Simulation summary

- gaseous SiN, name: silicon mononitride: binary-encounter-Bethe (BEB) theory on G0W0 levels//ωB97X-D3(BJ) (remark: not checked against measurements) total electron-impact ionization cross section at 100 eV 5.11 Å², total electron-impact ionization cross section at 200 eV 3.91 Å², total electron-impact ionization cross section at 500 eV 2.23 Å², total electron-impact ionization cross section at 1000 eV 1.33 Å²
- gaseous SiMe3Et, name: ethyltrimethylsilane: binary-encounter-Bethe (BEB) theory on G0W0 levels//ωB97X-D3(BJ) (remark: not checked against measurements) total electron-impact ionization cross section at 100 eV 18.6 Å², total electron-impact ionization cross section at 200 eV 14.4 Å², total electron-impact ionization cross section at 500 eV 8.25 Å², total electron-impact ionization cross section at 1000 eV 4.95 Å²
- gaseous CCl4, name: carbon tetrachloride: binary-encounter-Bethe (BEB) theory on G0W0 levels//ωB97X-D3(BJ) (remark: not checked against measurements) total electron-impact ionization cross section at 100 eV 14.5 Å², total electron-impact ionization cross section at 200 eV 11.2 Å², total electron-impact ionization cross section at 500 eV 6.43 Å², total electron-impact ionization cross section at 1000 eV 3.85 Å²
- gaseous GeCl3(NHMe), name: trichloro(methylamino)germane: binary-encounter-Bethe (BEB) theory on G0W0 levels//ωB97X-D3(BJ) (remark: not checked against measurements) total electron-impact ionization cross section at 100 eV 17.6 Å², total electron-impact ionization cross section at 200 eV 13.7 Å², total electron-impact ionization cross section at 500 eV 7.85 Å², total electron-impact ionization cross section at 1000 eV 4.71 Å²
- gaseous Ge(OEt)4, name: tetraethoxygermane: binary-encounter-Bethe (BEB) theory on G0W0 levels//ωB97X-D3(BJ) (remark: not checked against measurements) total electron-impact ionization cross section at 100 eV 32.9 Å², total electron-impact ionization cross section at 200 eV 26.7 Å², total electron-impact ionization cross section at 500 eV 15.9 Å², total electron-impact ionization cross section at 1000 eV 9.67 Å²
- gaseous PdF(hfac), name: fluoro(hexafluoroacetylacetonato)palladium: binary-encounter-Bethe (BEB) theory on Hartree-Fock orbitals with an ωB97M-V threshold (remark: not checked against measurements) total electron-impact ionization cross section at 100 eV 19.5 Å², total electron-impact ionization cross section at 200 eV 18.0 Å², total electron-impact ionization cross section at 500 eV 11.9 Å², total electron-impact ionization cross section at 1000 eV 7.61 Å²
- gaseous FeOCl, name: chlorooxoiron: binary-encounter-Bethe (BEB) theory on G0W0 levels//ωB97X-D3(BJ) (remark: not checked against measurements; a ground state's spin is unsure) total electron-impact ionization cross section at 100 eV 8.14 Å², total electron-impact ionization cross section at 200 eV 6.98 Å², total electron-impact ionization cross section at 500 eV 4.42 Å², total electron-impact ionization cross section at 1000 eV 2.78 Å²
- gaseous Cd(OH)2, name: dihydroxocadmium: binary-encounter-Bethe (BEB) theory on G0W0 levels//ωB97X-D3(BJ) (remark: not checked against measurements) total electron-impact ionization cross section at 100 eV 8.88 Å², total electron-impact ionization cross section at 200 eV 7.72 Å², total electron-impact ionization cross section at 500 eV 4.92 Å², total electron-impact ionization cross section at 1000 eV 3.09 Å²
- gaseous GeOCl, name: chlorooxogermanium: binary-encounter-Bethe (BEB) theory on G0W0 levels//ωB97X-D3(BJ) (remark: not checked against measurements) total electron-impact ionization cross section at 100 eV 7.91 Å², total electron-impact ionization cross section at 200 eV 6.23 Å², total electron-impact ionization cross section at 500 eV 3.63 Å², total electron-impact ionization cross section at 1000 eV 2.19 Å²
- gaseous PdOCl, name: chlorooxopalladium: binary-encounter-Bethe (BEB) theory on G0W0 levels//ωB97X-D3(BJ) (remark: not checked against measurements) total electron-impact ionization cross section at 100 eV 10.2 Å², total electron-impact ionization cross section at 200 eV 8.46 Å², total electron-impact ionization cross section at 500 eV 5.17 Å², total electron-impact ionization cross section at 1000 eV 3.19 Å²
- gaseous WEtF5, name: ethylpentafluorotungsten: binary-encounter-Bethe (BEB) theory on G0W0 levels//ωB97X-D3(BJ) (remark: not checked against measurements) total electron-impact ionization cross section at 100 eV 15.4 Å², total electron-impact ionization cross section at 200 eV 13.6 Å², total electron-impact ionization cross section at 500 eV 8.75 Å², total electron-impact ionization cross section at 1000 eV 5.50 Å²
- gaseous RuF2Cl, name: chlorodifluororuthenium: binary-encounter-Bethe (BEB) theory on G0W0 levels//ωB97X-D3(BJ) (remark: not checked against measurements) total electron-impact ionization cross section at 100 eV 10.7 Å², total electron-impact ionization cross section at 200 eV 9.15 Å², total electron-impact ionization cross section at 500 eV 5.72 Å², total electron-impact ionization cross section at 1000 eV 3.56 Å²
- gaseous MnOCl2, name: dichlorooxomanganese: binary-encounter-Bethe (BEB) theory on G0W0 levels//ωB97X-D3(BJ) (remark: not checked against measurements) total electron-impact ionization cross section at 100 eV 10.9 Å², total electron-impact ionization cross section at 200 eV 9.08 Å², total electron-impact ionization cross section at 500 eV 5.57 Å², total electron-impact ionization cross section at 1000 eV 3.45 Å²
- gaseous IrFCl, name: chlorofluoroiridium: binary-encounter-Bethe (BEB) theory on G0W0 levels//ωB97X-D3(BJ) (remark: not checked against measurements) total electron-impact ionization cross section at 100 eV 9.90 Å², total electron-impact ionization cross section at 200 eV 8.20 Å², total electron-impact ionization cross section at 500 eV 5.00 Å², total electron-impact ionization cross section at 1000 eV 3.08 Å²
- gaseous ScCl2Br, name: bromodichloroscandium: binary-encounter-Bethe (BEB) theory on G0W0 levels//ωB97X-D3(BJ) (remark: not checked against measurements) total electron-impact ionization cross section at 100 eV 13.7 Å², total electron-impact ionization cross section at 200 eV 10.5 Å², total electron-impact ionization cross section at 500 eV 5.99 Å², total electron-impact ionization cross section at 1000 eV 3.59 Å²
- gaseous Ti(CH2SiMe3)Cl3, name: trichloro(trimethylsilylmethyl)titanium: binary-encounter-Bethe (BEB) theory on G0W0 levels//ωB97X-D3(BJ) (remark: not checked against measurements) total electron-impact ionization cross section at 100 eV 28.4 Å², total electron-impact ionization cross section at 200 eV 22.0 Å², total electron-impact ionization cross section at 500 eV 12.7 Å², total electron-impact ionization cross section at 1000 eV 7.63 Å²
- gaseous GeF2Cl, name: chlorodifluorogermyl radical: binary-encounter-Bethe (BEB) theory on G0W0 levels//ωB97X-D3(BJ) (remark: not checked against measurements) total electron-impact ionization cross section at 100 eV 8.17 Å², total electron-impact ionization cross section at 200 eV 6.86 Å², total electron-impact ionization cross section at 500 eV 4.23 Å², total electron-impact ionization cross section at 1000 eV 2.62 Å²
- gaseous GeOI2, name: diiodooxogermanium: binary-encounter-Bethe (BEB) theory on G0W0 levels//ωB97X-D3(BJ) (remark: not checked against measurements) total electron-impact ionization cross section at 100 eV 13.9 Å², total electron-impact ionization cross section at 200 eV 10.4 Å², total electron-impact ionization cross section at 500 eV 5.88 Å², total electron-impact ionization cross section at 1000 eV 3.50 Å²
- gaseous NbO2(OH), name: hydroxodioxoniobium: binary-encounter-Bethe (BEB) theory on G0W0 levels//ωB97X-D3(BJ) (remark: not checked against measurements) total electron-impact ionization cross section at 100 eV 10.0 Å², total electron-impact ionization cross section at 200 eV 8.49 Å², total electron-impact ionization cross section at 500 eV 5.27 Å², total electron-impact ionization cross section at 1000 eV 3.27 Å²